Task: estimate the r2SCAN (VASP, on a learned potential's structure, mesh: 2) result for Si migration along the Si⁰–Si²⁺–O path at the Si(111)/SiO2 interface under -2.0% strain (model A, entry 28, Si–Si = 2.46 Å, ∠Si–O–Si = 136°).
Answer: E_form vs. the atom in crystalline Si 2.74 eV

Q: What does HSE06 (CP2K, on relaxed structures, arrangements: 3) give for As migration along Si⁴⁺-O-Si⁴⁺ in amorphous SiO2 (model A, across site 1, Si-O-Si angle 119°)?
A: The E_form vs. the atom in crystalline Si is 3.17 eV.